DFT results

The neutral Ir vacancy in IrMoO<sub>5</sub> in No. 38 (supercell of 28 atoms) was studied in DFT (PBE), where its N(E) within ~0.4 eV of E<sub>F</sub> equals 0.272 states/eV per atom.
The (010) surface of LiInF4 in Pbcn (11.7 Å film) was studied in DFT (PBEsol), where its surface energy σ equals 0.6 J m⁻².
Within DFT (PBE), the (001) ZrGeO<sub>4</sub> surface in No. 88 (8.0 Å thick film) is found to have an E<sub>vac</sub> − E<sub>VBM</sub> of 7.5 eV.
A neutral Cu antisite on the Li site (site 2 of 2) in Li<sub>2</sub>CuMoWO<sub>8</sub> in No. 1 (26-atom supercell, referenced to the pure elements) was studied in DFT (PBEsol) (remark: doubtful: it includes the strain energy of another functional's geometry), where its E<sub>form</sub> equals 3.2 eV.
Within PBE+D3, GeSi<sub>3</sub>C<sub>3</sub>Sn in No. 156 is found to have a N(E) within ~0.4 eV of E<sub>F</sub> of 0.147 states/eV per atom.
Within revPBE+D3(BJ), N substituting for C in Pb2CSe2 in I-4m2 (1 in 5) is found to have a N(E) within ~0.4 eV of E<sub>F</sub> of 0.278 states/eV per atom.
The (001) surface of CoCu3 in Cmcm (5.3 Å film) was studied in DFT (PBEsol), where its nearest-neighbor distance averaged over all atoms equals 2.409 Å, its vertical distance between the film's topmost and bottommost nuclei equals 3.517 Å and its shortest interatomic distance equals 2.255 Å.
A nanosheet of ordered GeSe<sub>0.5</sub>S<sub>0.5</sub> in No. 26 (1 ML) was studied in DFT-LDA, where its CBM depth below vacuum equals 3.7 eV.
Within PW91, the (11-20) surface of ferroelectric LiTaO3 in R3c (7.7 Å film) is found to have an E<sub>vac</sub> − E<sub>VBM</sub> of 7.1 eV.
the (110) MoSi2-type FeAl<sub>2</sub> surface (4.2 Å thick film) was studied in PET-OMat-S (machine-learned potential), where its surface energy σ equals 1.6 J m⁻².
the (0001) corundum-type In<sub>2</sub>O<sub>3</sub> surface in No. 167 (7.3 Å thick film) was studied in DFT (r2SCAN), where its surface energy σ equals 1.3 J m⁻².
Within optB88-vdW, a La dopant on a Ba site in Ba<sub>3</sub>P in No. 162 (on 1 of 18 sublattice sites) is found to have a N(E) within ~0.4 eV of E<sub>F</sub> of 1.383 states/eV per atom.